DFT results

At the PET-OMat-S (machine-learned potential) level, Pt2CuIn [I4/mmm] shows a lowest optical phonon at the zone centre (negative if imaginary) of 88.72 cm⁻¹.
At the PBEsol level, the (100) face of Sn$_3$Si$_6$C [Imm2, no. 44] (7.8 Å thin film) shows a work function of 4.4 eV.
According to HSE06, BaSr$_3$Pd [Pm$\bar{3}$m, no. 221] has a density of states within about 0.4 eV of the Fermi level of 0.704 states/eV per atom, a shear modulus (Hill average) of 10.28 GPa, a Young's modulus (Hill average) of 25.86 GPa, an elastic constant C11 of 32.65 GPa, an elastic constant C12 of 10.36 GPa and an elastic constant C44 of 9.74 GPa.
According to HSE06, a (11$\bar{2}$0) slab of CaCu$_2$Al (thickness of about 10 Å, with substitution of the outermost Al by Ga) has a density of states within about 0.2 eV of the Fermi level of 0.425 states/eV per atom.